triclinic VSbF$_{8}$ (P$\bar{1}$, triclinic) by r²SCAN+U => volume 14.8 Å³/atom
orthorhombic CaVO3 (Pnma) by r²SCAN+U => volume 10.8 Å³/atom
orthorhombic ScGe (Cmcm, orthorhombic) by DFT-r2SCAN => magnetic moment per atom 0.00 Bohr magnetons per atom
TiCo2Be (Fm-3m) by a learned potential, harmonic, on a structure that the potential relaxed and DFT didn't => wavenumber of the lowest-lying q = 0 optical phonon computed with an ML potential (negative for an unstable mode) 269 cm^-1, highest Γ-point phonon frequency without LO-TO splitting (machine-learning potential) 430 cm^-1, MLIP-predicted frequency of the softest cell-doubling mode (negative for an unstable mode) 154 cm^-1, largest imaginary phonon frequency from a machine-learning potential (given as negative, 0 if none) 0 cm^-1, maximum phonon frequency (machine-learning potential) 484 cm^-1, first moment of the normalised phonon DOS from a machine-learned potential 288 cm^-1